Formula	Space group	System	Theory	Remark	Result
monoclinic W2GeSn3	Cm	-	PBEsol	-	density of states within about 0.2 eV of the Fermi energy 0.318 states/eV per atom
orthorhombic MnFe6Pd	Pmm2	-	PBEsol	-	density of states within about 0.2 eV of the Fermi energy 1.141 states/eV per atom; degree of spin polarisation around EF 9.10 %; maximum site-projected spin moment 2.713 μB
rhombohedral FePt3	R-3m	-	PBEsol	-	density of states within about 0.2 eV of the Fermi energy 0.990 states/eV per atom; mean Fermi velocity ⟨vF⟩ 4.392 10⁵ m/s; degree of spin polarisation around EF 2.16 %; Voigt–Reuss–Hill shear modulus 89.75 GPa; E_VRH 241.2 GPa; C11 434.6 GPa
orthorhombic FeCoPtMn5	Pmm2	-	r2SCAN	-	density of states within about 0.2 eV of the Fermi energy 0.992 states/eV per atom; degree of spin polarisation around EF 33.07 %; maximum site-projected spin moment 3.164 μB
Ca2CoNi3P4	P-4m2	-	HSE06	-	density of states within about 0.2 eV of the Fermi energy 0.250 states/eV per atom; degree of spin polarisation around EF -6.54 %; maximum site-projected spin moment 1.825 μB
monoclinic InB3P3As	Cm	at a pressure of 4 GPa	r2SCAN	-	density of states within about 0.2 eV of the Fermi energy 0.032 states/eV per atom
trigonal SrCu2GeSb2	P-3m1	ε_biax = -1% in the (0001) plane	PBEsol	-	density of states within about 0.2 eV of the Fermi energy 0.127 states/eV per atom; energy relative to the unstrained structure 1.659 meV per atom; mean in-plane stress σ∥ (positive = tensile) -1.256 GPa
Al3Te2Se2	C2/m	on the lattice of Sc3Te2Se2	r2SCAN	-	density of states within about 0.2 eV of the Fermi energy 0.234 states/eV per atom; Voigt–Reuss–Hill shear modulus 19.31 GPa; E_VRH 47.74 GPa; VRH Poisson's ratio 0.236; longitudinal sound speed in the polycrystalline material 3.484 km/s; transverse sound velocity vt of the polycrystalline aggregate 2.048 km/s
tetragonal MgRuCo2C	P4/mmm	-	r2SCAN	-	density of states within about 0.2 eV of the Fermi energy 0.587 states/eV per atom; degree of spin polarisation around EF -76.57 %; Voigt–Reuss–Hill shear modulus 63.17 GPa; E_VRH 164.8 GPa; C11 233.6 GPa; C12 105.9 GPa
rhombohedral Sc2SbBi	R-3m	-	rSCAN	-	density of states within about 0.2 eV of the Fermi energy 0.163 states/eV per atom; mean Fermi velocity ⟨vF⟩ 6.554 10⁵ m/s
NbNiSi	Imma	-	vdW-DF-cx	-	density of states within about 0.2 eV of the Fermi energy 0.675 states/eV per atom
tetragonal Ru2CoPt4Al	P4/mmm	-	HSE06	not the ground state	density of states within about 0.2 eV of the Fermi energy 0.502 states/eV per atom; degree of spin polarisation around EF 15.00 %; maximum site-projected spin moment 2.508 μB
cubic Pb (metallic lead)	Pm-3n	-	PBEsol	doubtful: the k-mesh, or the interpolation on it, may be too coarse	density of states within about 0.2 eV of the Fermi energy 0.638 states/eV per atom
rhombohedral Y2Ru3Li	R-3m	-	PBEsol	-	density of states within about 0.2 eV of the Fermi energy 1.030 states/eV per atom
cubic Sc2Pd6B	Fm-3m	-	LDA	doubtful: the average over energy may be far from the value at the Fermi level itself, and can even change the other way	density of states within about 0.2 eV of the Fermi energy 0.714 states/eV per atom
Ti6Zn2C	Fm-3m	-	PBEsol	-	density of states within about 0.2 eV of the Fermi energy 1.385 states/eV per atom
hexagonal HfNiGa	P-62m	ε_biax = -3% in the (0001) plane	PBEsol	-	density of states within about 0.2 eV of the Fermi energy 0.490 states/eV per atom; energy relative to the unstrained structure 10.39 meV per atom; mean in-plane stress σ∥ (positive = tensile) -2.350 GPa
orthorhombic HfGeW2Si2	Amm2	-	r²SCAN+SOC	-	density of states within about 0.2 eV of the Fermi energy 0.413 states/eV per atom
Mg2LuWO6	R3	-	PBEsol	-	density of states within about 0.2 eV of the Fermi energy 0.754 states/eV per atom
Au5Ag4Bi	P3m1	-	LDA	-	density of states within about 0.2 eV of the Fermi energy 0.291 states/eV per atom
Pd5PbSb	P4/mmm	-	LDA	-	density of states within about 0.2 eV of the Fermi energy 0.397 states/eV per atom
cubic CrRh3	Pm-3m	-	LDA	-	density of states within about 0.2 eV of the Fermi energy 0.891 states/eV per atom; mean Fermi velocity ⟨vF⟩ 4.945 10⁵ m/s; degree of spin polarisation around EF 39.87 %; maximum site-projected spin moment 1.353 μB; magneto-crystalline anisotropy energy per atom (positive values indicate an easy axis) 0.000 meV per atom; uniaxial magnetocrystalline anisotropy constant Ku (positive for easy axis) 0.000 MJ/m³
cubic ScNi2Cd	Fm-3m	-	r2SCAN	-	density of states within about 0.2 eV of the Fermi energy 0.702 states/eV per atom; mean Fermi velocity ⟨vF⟩ 4.779 10⁵ m/s; Voigt–Reuss–Hill shear modulus 35.59 GPa; E_VRH 97.63 GPa; C11 143.7 GPa; C12 118.5 GPa
tetragonal GdTe2 (gadolinium ditelluride)	P4/nmm	uniaxially strained by -1% along [001]	PBEsol	doubtful	density of states within about 0.2 eV of the Fermi energy 0.544 states/eV per atom